Simulation summary

## Ca1 Cd3 F12 Rb4 [Im-3m, no. 229]
DFT-r2SCAN results
electron effective mass m*: 0.53 mₑ

## Ba2SrPt4Sn3 [P-4m2]
DFT-r2SCAN results
reflectivity for light of wavelength 450 nm: 38 %
reflectivity for light of wavelength 550 nm: 43 %
reflectivity for light of wavelength 633 nm: 58 %
reflectivity for light of wavelength 650 nm: 58 %

## Cl2 F2 In2 V1 [C2/m, no. 12]
r²SCAN+U+rVV10 shifted to the HSE06 gap results
static index of refraction (electronic only): 2.17
clamped-ion dielectric permittivity ε(∞): 4.69
refractive index at 589 nm: 2.40
optical birefringence (λ → ∞): 0.291
birefringence at 589 nm: 0.541
direct optical absorption onset E_onset at 1 μm⁻¹: 2.04 eV

## Ta4Pt5Sn5 [I-4]
r²SCAN shifted to the HSE06 gap results
refractive index for 589 nm light polarised normal to the c axis: 6.30
refractive index along the c axis at 589 nm: 5.80

## Ni1 S2 Se4 V2 [C2/m, no. 12]
r²SCAN+rVV10 results
second-order elastic constant C11: 47.3 GPa
second-order elastic constant C12: 12.3 GPa
second-order elastic constant C13: 23.0 GPa
second-order elastic constant C22: 140 GPa
second-order elastic constant C23: 31.6 GPa
second-order elastic constant C33: 152 GPa

## F2 H6 Mn1 N2 [C2/m, no. 12]
r²SCAN+U+rVV10 results
E_above_hull: 0.0 meV atom⁻¹
density: 2.36 g cm⁻³

## Co1 O6 Pu1 Zn1 [P-31c, no. 163]
r²SCAN+U results
magnetic moment on the plutonium atom: 1.20 μ_B
magnetic moment on the oxygen atom: -0.07 μ_B

## C6HN2OS4 [Fdd2, no. 43]
r²SCAN+rVV10 results
net magnetization: 0.062 T
DOS spin polarization at EF: 99 %

## Fe2Ni5Ir2 [C2/m]
DFT-r2SCAN results
ρλ product along the least favorable axis: 19.0 ×10⁻¹⁶ Ω m²
spin polarisation of the current: 37 %

## In4 Mn1 Sr1 [Cmcm, no. 63]
DFT-r2SCAN results
bare plasma frequency ωpl: 4.35 eV
RMS Fermi velocity: 6.85 ×10⁵ m/s
bulk resistivity × electron mean free path: 19.8 ×10⁻¹⁶ Ω m²
lowest plasma frequency ωp: 3.84 eV
largest principal value of ωp: 5.01 eV
resistivity scaling figure of merit ρλ for the best axis: 15.1 ×10⁻¹⁶ Ω m²

## Ga2 Ir1 Sr8 [C2/m, no. 12]
DFT-r2SCAN results
density of states at the Fermi level with spin-orbit coupling: 0.85 per eV per atom

## Cs2 O12 Pa1 W3 [R-3m, no. 166]
DFT-r2SCAN results
5p-projected electron count per Cs site in the occupied bands: 6.0
centre of gravity of the occupied Cs 5p states with respect to the Fermi energy: -9.45 eV
6d-projected electron count per Pa site in the occupied bands: 1.6
centre of gravity of the occupied Pa 6d states with respect to the Fermi energy: -5.87 eV
5f-projected electron count per Pa site in the occupied bands: 1.5
centre of gravity of the occupied Pa 5f states with respect to the Fermi energy: -4.31 eV